DFT results

SiCl₄ on Cl-terminated Si₀.₅Ge₀.₅(100)-(2×1), with one Cl per dimer atom, molecular adsorption, coverage 0.82 nm⁻² by RPA@PBEsol//r2SCAN+rVV10 (remark: not checked against measurements; one random arrangement of the alloy) -> adsorption energy (negative if bound) -0.24 eV
α-cristobalite SiO₂(101) slab with single (Q3) silanols at a coverage of 4.9 nm⁻², O atom (in C6H19BHfN3O2; bonded to H and B; accepting an H bond from O) of the adsorbed product of the step B-O-H* + Hf(NMe2)4 → B-O-Hf(NMe2)3* + HNMe2 (earlier: BCl3 binds at O-H and loses Cl as HCl, then H2O replaces the grafted group's Cl with OH, releasing HCl (twice)), adsorption density 0.61 nm⁻² by r2SCAN+rVV10 (remark: the product may have lower forms) -> bond length O-H 0.96 Å, bond length O-B 1.38 Å, hydrogen-bond length from H to its acceptor (accepted from O) 1.91 Å, height above the adsorbate-free surface's top heavy atom 1.3 Å
the reaction SiH2I* → SiHI* + H* on Ni/Si-terminated NiSi(010) (axes b < a < c) by optB88-vdW//rev-vdW-DF2 (remark: not checked against measurements) -> reaction energy (each species adsorbed separately) -0.63 eV
gaseous Zr(NMe2)4, name: tetrakis(dimethylamido)zirconium (TDMAZ) by ωB97M-V//ωB97X-D3(BJ) (remark: the ion is at best metastable) -> Zr 4d share of the extra electron's orbital in the relaxed anion 84 %, Zr 5s share of the extra electron's orbital in the relaxed anion 7 %, root-mean-square radius of the extra electron's orbital in the relaxed anion 1.8 Å
β-Si₃N₄, silicon–nitrogen divacancy (V(Si)–V(N)), at the N site with 3 Si neighbors (average distance 1.74 Å), spin moment 1 μB in the 0 charge state and 0 μB in the -1 charge state, with the 0 charge state in a metastable structure by DD-r2SCAN (remark: such values missed their lab check) -> relaxation energy (charge 0, from the geometry of charge -1) 0.90 eV, Huang Rhys factor (charge 0, from the geometry of charge -1) 10, effective phonon energy (charge 0, along the 0/-1 configuration coordinate) 78 meV, relaxation energy (charge -1, from the geometry of charge 0) 0.96 eV, Huang Rhys factor (charge -1, from the geometry of charge 0) 10, effective phonon energy (charge -1, along the 0/-1 configuration coordinate) 86 meV
bare amorphous Al₂O₃ substrate, surface O atom (bonded to 2 Al, and to Hf of the adsorbate; 0.2 Å above the adsorbate-free surface's top heavy atom; one of 2 alike) beside reacted HfCl4 (split into Cl3Hf (on Al and O) and Cl (on Al)), adsorption density 0.90 nm⁻² by r2SCAN ΔSCF on r2SCAN+rVV10 geometries (remark: its lab check passed, but had no case like this; one small patch, and a learned potential made the glass; other products may be lower) -> core-level O 1s binding energy (from the vacuum level of the adsorbate-free surface, calibrated to one measured line) 537.30 eV, core-level O 1s binding-energy shift (relative to the substrate's own line) 0.43 eV, initial-state part of the O 1s shift (relative to the substrate's own line) 0.68 eV, final-state (screening) part of the O 1s shift (relative to the substrate's own line) -0.25 eV
second transition state in the aqueous cleavage of the Si-Ge bond of Si(OSiH3)3-GeH3 (a cluster model of SiGe under its native oxide) by HF2⁻, 3 further explicit waters, etchant at 1 mol/L, associative path; at this point: Si-Ge breaks by ωB97M-V/SMD//B3LYP-D4 -> Si-Ge Wiberg bond order (bond to the leaving group) 0.47, intrinsic atomic orbital charge on the central Si 1.79 e, intrinsic atomic orbital charge on the leaving Ge -0.18 e
the reaction Ru(dmbd)(CO)3* + O* → Ru(dmbd)(CO)2* + CO2* on Ru(10-11), dmbd: 2,3-dimethylbutadiene by optB88-vdW//rev-vdW-DF2 (remark: the same calculation in rev-vdW-DF2 missed its lab check; only an estimate, as no saddle converged) -> activation barrier from the separately adsorbed reactants 1.50 eV
NiAl in Pm3̄m, cubic, hydrogen trapped by the nickel vacancy by PBEsol on rescaled r2SCAN geometries (remark: not checked against measurements) -> log10 of the vacancies per host atom needed to trap half of the H (100 °C) -5.1, log10 of the vacancies per host atom needed to trap half of the H (400 °C) -3.0, log10 of the vacancies per host atom needed to trap half of the H (800 °C) -2.1
pair of neutral Ni and Te atoms in vacuum, most stable electronic state found, E = 0 for the dissociated atoms by scalar-relativistic PBE0 (remark: not checked against measurements) -> interaction energy (0.3 Å apart) 8977.7 eV, interaction energy (0.35 Å apart) 6035.7 eV, interaction energy (0.4 Å apart) 4228.9 eV, interaction energy (0.45 Å apart) 3024.9 eV, interaction energy (0.5 Å apart) 2154.3 eV, interaction energy (0.6 Å apart) 1153.8 eV
interstitial O near the interface of SiO2 on Si3N4, 2.9 Å into the amorphous Si3N4 from interface 1, bonded to 2 Si at charge +1, bonded to 2 Si at charge -2 by HSE06 hybrid DFT (remark: one site in one model; a metastable level; includes a wider rearrangement of the stack; not converged with the cell's size; this method missed its lab check) -> vertical level above valence band of amorphous Si3N4 (charge -1 to 0) 1.61 eV, relaxation energy after the vertical transition (charge -1 to 0) 1.55 eV, mass-weighted displacement ΔQ between the charge states (0/-1) 3.0 amu^½ Å
GaP in F-43m, B on Ga's site at the intrinsic stacking fault on (111), charge 0 by r2SCAN (VASP) (remark: not checked against measurements; no larger than its uncertainty) -> change in the fault energy per 1% of sites (of the Ga sites, estimated for a dilute random solution) 0.2 mJ/m²
cyclo[C(CH₃)CH₂CH₂CH₂CH₂]* → cyclo[C(CH₃)CH₂CH₂CH₂CH]* + H* on Al/Sc-terminated Al₃Sc(111) by r2SCAN+rVV10//rev-vdW-DF2 (remark: the same calculation in rev-vdW-DF2 missed its lab check) -> activation barrier from the adsorbed reactant 0.57 eV
the sublimation 1/2 Al2(C4H7O3)2(Me)4(s) → AlC6H13O3(g) (C4H7O3 has SMILES COC(=O)C(C)[O-]), molecular crystal, space group P21/c, 2 formula units per primitive cell, hypothetical packing copied from the Ga analogue by rev-vdW-DF2 (remark: this method missed its lab check on differences between like compounds; this functional's sublimation energies depend on the pseudopotentials) -> static sublimation energy (no vibrations) 142.3 kJ/mol, sublimation enthalpy at 298 K 135.2 kJ/mol
adsorbate-free amorphous HfO₂, etch step CF4(g) → CF3 (on 1 O) + F (on 1 Hf) (CF4 breaking its C-F bond), 1.19 nm² supercell by transition-state theory on r2SCAN+rVV10 (remark: not checked against measurements; one patch of a glass that a learned potential made) -> log10 of the rate of crossing the barrier in s⁻¹ (from the gas at 1 Torr, per free site, 25 °C) -18.3, log10 of the rate of crossing the barrier in s⁻¹ (from the gas at 1 Torr, per free site, 250 °C) -9.5, log10 of the rate of crossing the barrier in s⁻¹ (from the gas at 1 Torr, per free site, 600 °C) -4.6, log10 of the rate constant of crossing the barrier in s⁻¹ (from the adsorbed state, 25 °C) -15.5, log10 of the rate constant of crossing the barrier in s⁻¹ (from the adsorbed state, 250 °C) -3.6, log10 of the rate constant of crossing the barrier in s⁻¹ (from the adsorbed state, 600 °C) 2.8
Cu_Ti substitutional defect in amorphous Ti₄₂Si₈N₅₀, avg. over sites by RPBE on r2SCAN geometries (remark: not checked against measurements; a learned potential made the glass; other atoms move most in some hops; some hops end in hardly any well; some hops differ from the host atom's; sites were chosen for an easy hop of the host's atom) -> activation energy of the vacancy hop relative to Ti's own (barrier difference less binding) -0.75 eV
amorphous Al2O3 on ZnO(11-20), Al atom (bonded to 5 O at 1.85 to 1.92 Å; 0.8 Å into the amorphous Al2O3 from the interface) in a stack by HSE06 hybrid DFT (remark: one small model of the interface) -> intrinsic-atomic-orbital (IAO) charge of Al (ground state) 1.23 e
non-crystalline InGaZnO₄ formed by cooling at 3 kelvin per picosecond, O atom (bonded to 1 In, 1 Ga and 2 Zn; 3.64 Å from the defect) at interstitial H (charge +1; as a hydroxyl; nearest metals Ga at 2.3 Å, In at 2.5 Å, In at 2.8 Å, In at 3.1 Å and Zn at 3.2 Å) by LAK on r2SCAN geometries (remark: such values missed their lab check; a learned potential made the glass; the sign means little, as η is near 1) -> quadrupole coupling C_Q of ¹⁷O -2.77 MHz
Al_Zn with added H near the a-Al₂O₃/a-InGaZn₄O₇ interface, distance from interface 1 into the amorphous InGaZn₄O₇: 2.3 Å by HSE06 hybrid DFT (remark: one site in one model; shallow levels aren't counted) -> stable charge across the gap of amorphous InGaZn4O7 2 e
gas-phase dissociation ZrCl4(SMe2)⁻ → ZrCl3(SMe2) + Cl⁻ by ωB97M-V//ωB97X-D3(BJ) (remark: not checked against measurements) -> dissociation energy at 0 K 2.57 eV
SiO₂/Si(111) heterostructure, interface number 1 by TASK (remark: one small model of the interface; the same calculation in HSE06 missed its lab check) -> valence band offset (VBM of Si less that of amorphous SiO2) 3.27 eV, conduction band offset (CBM of amorphous SiO2 less that of Si) 4.23 eV
gas-phase dissociative ionization e⁻ + Nb(O)Me3 → Nb(O)Me2⁺ + CH3 + 2 e⁻ by PBE0-D3(BJ)//ωB97X-D3(BJ) (remark: not checked against measurements) -> thermochemical threshold energy at 0 K 10.36 eV
silicon at the coincidence-lattice interface of molybdenum (110) with the (0001) face of β-phase Si₃N₄, A = 1.05 nm² per solute, coincidence lattice of 15:2 surface meshes, azimuthal rotation 19.5°, Si₃N₄ strained by 3.6% and 1.5% by r2SCAN meta-GGA (remark: not checked against measurements; an idealized interface, with no sites tried inside the Si3N4; the fracture surfaces are metastable; includes a transfer of charge that parted faces wouldn't have) -> free-surface segregation energy from a substitutional site in bulk Mo (negative if bound) (solute on the Si3N4 fracture surface) -0.50 eV
bare (100)-oriented silicon surface with asymmetric dimers in a primitive (2×2) pattern, surface Si atom (bonded to H and 3 Si; 0.3 Å below the adsorbate-free surface's top heavy atom) beside reacted HI (split into I (on Si) and H (on Si)), adsorption density 0.85 nm⁻² by HSE06 ΔSCF on r2SCAN+rVV10 geometries (remark: its lab check passed, but had no case like this; other products may be lower) -> core-level Si 2p3/2 binding energy (from the vacuum level of the adsorbate-free surface, calibrated to one measured line) 104.66 eV, core-level Si 2p3/2 binding-energy shift (relative to the substrate's own line) 0.37 eV
ZnO in P6₃mc, hexagonal, wurtzite-type, sheared along [0001] on (101̄0) with the remaining stresses relaxed to zero by r2SCAN meta-GGA (remark: past the first instability in r2SCAN) -> shortest Zn-O distance (among the unstrained crystal's neighbours, at the highest stress) 1.95 Å, longest Zn-O distance (among the unstrained crystal's neighbours, at the highest stress) 2.07 Å
gas-phase proton-transfer reaction SiH₂Cl₂ + HI → SiH₂ClI + HCl by r2SCAN-D4//ωB97X-D3(BJ) -> reaction enthalpy at 298 K 17.4 kJ/mol
gas-phase dissociation IrCp(PMe3)⁺ → IrCp⁺ + PMe3 by ωB97M-V//ωB97X-D3(BJ) (remark: not checked against measurements) -> dissociation energy at 0 K 3.50 eV
gas-phase dissociative electron attachment e⁻ + InMe(OH) → InMe + OH⁻ by r2SCAN-D4//ωB97X-D3(BJ) (remark: not checked against measurements) -> thermochemical threshold energy at 0 K 0.97 eV
first transition state in the aqueous cleavage of the Sn-O bond of Sn(OH)3-OIn(OH)2(H2O) (a cluster model of an oxide of In, Ga, Zn or Sn, such as IGZO or ITO) by HF with H3O⁺, 3 further explicit waters, etchant at 1 mol/L, its parts already together, a path on which the metal first binds the new group; at this point: Sn-F forms by ωB97M-V/SMD//B3LYP-D4 -> Sn-O Wiberg bond order (bond to the leaving group) 0.45, intrinsic atomic orbital charge on the central Sn 1.97 e, intrinsic atomic orbital charge on the leaving O -0.86 e, Sn-F Wiberg bond order (forming bond) 0.05
Rh2Si in Pnma, No. 62, chlorine-for-rhodium substitution, the 4c Rh site whose nearest neighbor is Si at 2.47 Å by r2SCAN + defect scattering theory (remark: not checked against measurements) -> residual resistivity in the dilute limit (averaged over directions) 61.6 μΩ cm per at.%, residual resistivity in the dilute limit (along a) 66.1 μΩ cm per at.%, residual resistivity in the dilute limit (along b) 68.8 μΩ cm per at.%, residual resistivity in the dilute limit (along c) 50.1 μΩ cm per at.%
(2×1)-reconstructed Ge(100) surface with each dimer atom capped by a single H, band of the Ge-N stretch of N bonded to two C and Ge (mixed with the skeletal bend at N bonded to two C and Ge; one mode per cell) at the reacting site after the step Ge-H* + SiMe3(NMe2) → Ge-NMe2* + SiHMe3, 1.3 nm² surface cell by rev-vdW-DF2 (remark: the product may have lower forms) -> harmonic wavenumber 540 cm-1
*CH₂CHCHO + *O → *CH₂CHCO + *OH on Rh(111) by RPBE//rev-vdW-DF2 (remark: not checked against measurements) -> reaction energy (each species adsorbed separately) 0.03 eV